Calculated properties

We ran DFT (PBEsol) on a (11-20)-oriented surface of Co5Pd3 in P3m1 (thickness t = 5.2 Å) and found that its net magnetic moment is 1.25 μB per atom. We ran AM05 on a (100)-oriented surface of ZrCoPt2 in I4/mmm (thickness t = 7.8 Å) and found that its net magnetic moment is 0.32 μB per atom. When the (101) surface of Nb4CrSi3 in I4/mcm (6.6 Å film) is calculated with r2SCAN meta-GGA (remark: doubtful), the net magnetic moment is 0.21 μB per atom. We ran HSE12 on a (001)-oriented surface of iron metagermanate clinopyroxene in C2/c (thickness t = 10.0 Å) and found that its net magnetic moment is 0.80 μB per atom. We ran DFT-LDA on a (110)-oriented surface of TaMnRuGa in F-43m (thickness t = 8.5 Å) and found that its net magnetic moment is 0.38 μB per atom. When a (100)-oriented surface of Fe4Pt2Pd3 in C2/m (thickness t = 4.0 Å) is calculated with HSE06 hybrid DFT, the net magnetic moment is 1.77 μB per atom. We ran DFT (PBEsol) on a (110) surface slab of CoTi2Se4 (~10 Å thick) and found that its net magnetic moment is 0.11 μB per atom. When SrMnNiGe2 in I-4m2 is calculated with r2SCAN meta-GGA, the net magnetic moment is 0.67 μB per atom.